First-principles data

WReS4 (space group P-6m2), at 1 GPa | rVV10 (remark: doubtful: the cells may be in different spin or electronic states, so their differences needn't come from the stated change) | mean density of states in a window of roughly ±0.2 eV centred on EF: 0.533 states/eV per atom
IrAsI, isolated sheet, biaxial strain ε∥ = -3% | DFT (LDA) | mean density of states in a window of roughly ±0.2 eV centred on EF: 0.857 states/eV per atom | elastic strain energy: 21.64 meV atom⁻¹ | mean in-plane 2D stress (positive = tensile): -2.869 N/m